W2MoS6 (space group Cm), two-dimensional crystal, 2 monolayers
functional: PBE
remark: doubtful
ionization potential: 5.34 eV